α-Al2O3 in R-3c, Sc on Al's site, net spin 0 μB at charge 0 and 1 μB at charge -1 | DD-r2SCAN (remark: such values missed their lab check) | lattice relaxation energy in charge state 0, starting from the relaxed structure of charge state -1 1.24 eV | S (q = 0, from the q = -1 geometry) 15 | ħω_eff, charge state q = 0, along the 0/-1 configuration coordinate 77 meV | lattice relaxation energy in charge state -1, starting from the relaxed structure of charge state 0 1.22 eV | S (q = -1, from the q = 0 geometry) 15 | ħω_eff, charge state q = -1, along the 0/-1 configuration coordinate 75 meV
wurtzite AlN in P63mc, Ti on Al's site next to interstitial H, net spin 0 μB at charge +2 and 1 μB at charge +1, in a metastable form at charge +2 | HISS (remark: one charge is never the lowest (negative U); the pair isn't bound at some charges; such values missed their lab check) | lattice relaxation energy in charge state +2, starting from the relaxed structure of charge state +1 1.00 eV | S (q = +2, from the q = +1 geometry) 13 | ħω_eff, charge state q = +2, along the +2/+1 configuration coordinate 69 meV | lattice relaxation energy in charge state +1, starting from the relaxed structure of charge state +2 1.02 eV | S (q = +1, from the q = +2 geometry) 15 | ħω_eff, charge state q = +1, along the +2/+1 configuration coordinate 64 meV
monoclinic hafnia in P2_1/c, Li_i–Sr_Hf center, total magnetic moment 1 μB for q = 0 and 0 μB for q = -1, metastable configuration at q = -1 | HSE06 (remark: one charge is never the lowest (negative U); from an extrapolated curve; such values missed their lab check) | lattice relaxation energy in charge state 0, starting from the relaxed structure of charge state -1 1.31 eV | S (q = 0, from the q = -1 geometry) 49
4H-silicon carbide, Vac_Si–P_Si center, h and k Si sites, moment 2 μB for q = +1 and 3 μB for q = 0, metastable structure for q = +1 | DD-r2SCAN (remark: the same atoms are lower as another defect; may be a broken-symmetry spin state; the spin is unsure; such values missed their lab check) | lattice relaxation energy in charge state +1, starting from the relaxed structure of charge state 0 0.31 eV | S (q = +1, from the q = 0 geometry) 4.7 | ħω_eff, charge state q = +1, along the +1/0 configuration coordinate 55 meV | lattice relaxation energy in charge state 0, starting from the relaxed structure of charge state +1 0.28 eV | S (q = 0, from the q = +1 geometry) 4.4 | ħω_eff, charge state q = 0, along the +1/0 configuration coordinate 52 meV
β-silicon nitride, Vac_N–Hf_Si center, N sublattice position coordinated by 3 Si atoms, mean separation 1.73 Å, total spin magnetization 0 μB (charge state +3), 1 μB (charge state +2), metastable state of the +2 defect | HISS (remark: one charge is never the lowest (negative U); such values missed their lab check) | lattice relaxation energy in charge state +3, starting from the relaxed structure of charge state +2 1.62 eV | lattice relaxation energy in charge state +2, starting from the relaxed structure of charge state +3 1.72 eV
diamond cubic silicon in Fd-3m, C_i–Zn_Si center, total magnetic moment 0 μB for q = 0 and 1 μB for q = -1, metastable configuration at q = 0 | HSE06 (remark: the same atoms are lower as another defect; such values missed their lab check) | lattice relaxation energy in charge state 0, starting from the relaxed structure of charge state -1 0.07 eV | S (q = 0, from the q = -1 geometry) 2.7 | ħω_eff, charge state q = 0, along the 0/-1 configuration coordinate 26 meV | lattice relaxation energy in charge state -1, starting from the relaxed structure of charge state 0 0.07 eV | S (q = -1, from the q = 0 geometry) 2.8 | ħω_eff, charge state q = -1, along the 0/-1 configuration coordinate 25 meV
alpha-quartz silica, Na_i–Ge_Si center, total magnetic moment 0 μB for q = +1 and 1 μB for q = 0, metastable configuration at q = +1 | DD-r2SCAN (remark: one charge is never the lowest (negative U); from an extrapolated curve; such values missed their lab check) | lattice relaxation energy in charge state 0, starting from the relaxed structure of charge state +1 2.96 eV
wurtzite GaN in P63mc, Mg on Ga's site next to a vacancy of N, net spin 0 μB at charge +2 and 1 μB at charge +1 | HSE06 (remark: one charge is never the lowest (negative U); such values missed their lab check) | lattice relaxation energy in charge state +2, starting from the relaxed structure of charge state +1 0.86 eV | S (q = +2, from the q = +1 geometry) 37 | ħω_eff, charge state q = +2, along the +2/+1 configuration coordinate 20 meV | lattice relaxation energy in charge state +1, starting from the relaxed structure of charge state +2 0.98 eV | S (q = +1, from the q = +2 geometry) 38 | ħω_eff, charge state q = +1, along the +2/+1 configuration coordinate 23 meV
ordered Hf0.5Zr0.5O2 in Pc, H_i–W_Hf center, total magnetic moment 1 μB for q = 0 and 2 μB for q = -1, metastable configuration at q = 0 | DD-r2SCAN (remark: such values missed their lab check) | lattice relaxation energy in charge state 0, starting from the relaxed structure of charge state -1 1.12 eV | S (q = 0, from the q = -1 geometry) 24 | ħω_eff, charge state q = 0, along the 0/-1 configuration coordinate 41 meV | lattice relaxation energy in charge state -1, starting from the relaxed structure of charge state 0 1.15 eV | S (q = -1, from the q = 0 geometry) 26 | ħω_eff, charge state q = -1, along the 0/-1 configuration coordinate 38 meV